| crystal | system | theory | remark | result |
|---|---|---|---|---|
| pristine (010) facet of Pnma NiSi (smallest lattice constant b) | I atom (bonded to Si of the surface) of reacted SiH2I2 (split into SiH2 (on Ni and Si), I (on Ni) and I (on Si)), surface coverage 0.89 nm⁻² | RPBE ΔSCF on r2SCAN+rVV10 geometries | not checked against measurements; the thin slab distorts; the surface is metastable, as it has a lower form; other products may be lower | ΔBE(I 3d5/2) vs. I bonded to Si in SiH2I2(g) (adsorbate-free surface work function Φ added) -2.77 eV |
| hydroxylated monoclinic HfO2(-111) surface (2.3 terminal OH/nm², 2.3 bridging OH/nm²) | I atom (bonded to Hf of the surface; accepting an H bond from O) of reacted HfI4 (split into HfI3 (on Hf and O) and I (on Hf)), surface coverage 0.76 nm⁻² | PBEsol ΔSCF on r2SCAN+rVV10 geometries | not checked against measurements; other products may be lower | ΔE_B(I 3d5/2) relative to Hf-bonded I in HfI4 gas -2.82 eV |
| bare (110) face of NiAl | I atom (bonded to Ni and Al of the surface) of reacted SiI4 (split into Si (on Al and Ni) and 4 × I (on Al and Ni)), surface coverage 1.08 nm⁻² | RPBE ΔSCF on r2SCAN+rVV10 geometries | not checked against measurements; other products may be lower | ΔBE(I 3d5/2) vs. I bonded to Si in SiI4(g) (adsorbate-free surface work function Φ added) -2.49 eV |
| amorphous Al2O3 surface with OH at an areal density of 7.2 nm⁻² | I atom (bonded to Hf; one of 3 alike) of intact adsorbed HfI4, surface coverage 0.90 nm⁻² | r2SCAN ΔSCF on r2SCAN+rVV10 geometries | not checked against measurements; one small patch, and a learned potential made the glass; the surface is metastable, as it has a lower form; a bond of the surface opens | ΔE_B(I 3d5/2) relative to Hf-bonded I in HfI4 gas -2.99 eV; initial-state part of BE(I 3d5/2) − BE(3d5/2 of Hf-bonded I in HfI4 gas) -2.18 eV; I 3d5/2 core-level shift minus its initial-state part, relative to I bonded to Hf in gas-phase HfI4 -0.81 eV |
| bare Si(100) in the p(2×2) buckled-dimer reconstruction | I atom (bonded to Si; one of 3 alike) of intact adsorbed SiI4, surface coverage 0.85 nm⁻² | PBEsol ΔSCF on r2SCAN+rVV10 geometries | not checked against measurements; at best metastable, as a reacted form is lower; less sure, as electrons probably drifted into a level that the hole pulls down | ΔE_B(I 3d5/2) relative to Si-bonded I in SiI4 gas -1.34 eV |